{"compound": "ordered Ga0.75Al0.25N", "space_group": "#6", "system": "Be_Al", "method": "r²SCAN, against HSE06's band edges", "defect acceptor level above the valence band edge [eV]": 0.73, "ionisation energy of the defect's deepest level with respect to the closer band edge [eV]": 0.73}
{"compound": "ZnInGaO4", "space_group": "R3m", "system": "Mg on Ga's site", "method": "r²SCAN, against HSE06's band edges", "defect acceptor level above the valence band edge [eV]": 0.84, "ionisation energy of the defect's deepest level with respect to the closer band edge [eV]": 0.84, "defect emission peak energy [eV]": 1.50, "classical capture barrier [eV]": 0.82}
{"compound": "ordered CdSe0.8S0.2", "space_group": "#156", "system": "Sb_S", "method": "r²SCAN+rVV10, against HSE06's band edges", "defect acceptor level above the valence band edge [eV]": 0.82, "ionisation energy of the defect's deepest level with respect to the closer band edge [eV]": 0.75}
{"compound": "KSi2P3", "space_group": "#15", "system": "Zn_Si", "method": "r²SCAN, against HSE06's band edges", "defect acceptor level above the valence band edge [eV]": 1.01, "ionisation energy of the defect's deepest level with respect to the closer band edge [eV]": 0.67}
{"compound": "MgIn2SnAs4", "space_group": "#121", "system": "Fe_Sn", "method": "r²SCAN+rVV10, against HSE06's band edges", "defect acceptor level above the valence band edge [eV]": 0.20, "ionisation energy of the defect's deepest level with respect to the closer band edge [eV]": 0.20, "defect emission peak energy [eV]": 0.60, "classical capture barrier [eV]": 0.76}
{"compound": "MgHgSeS", "space_group": "R3m", "system": "interstitial O", "method": "r²SCAN+rVV10, against HSE06's band edges", "defect acceptor level above the valence band edge [eV]": 0.85, "ionisation energy of the defect's deepest level with respect to the closer band edge [eV]": 0.39}
{"compound": "Li8TaNb7O24", "space_group": "#146", "system": "Sn_Nb", "method": "r²SCAN, against HSE06's band edges", "defect acceptor level above the valence band edge [eV]": 1.19, "ionisation energy of the defect's deepest level with respect to the closer band edge [eV]": 1.19, "defect emission peak energy [eV]": 2.55, "classical capture barrier [eV]": 1.26}
{"compound": "CuZn2AlTe4", "space_group": "#121", "system": "Hg_Al", "method": "r²SCAN, against HSE06's band edges", "defect acceptor level above the valence band edge [eV]": 0.15, "ionisation energy of the defect's deepest level with respect to the closer band edge [eV]": 0.15}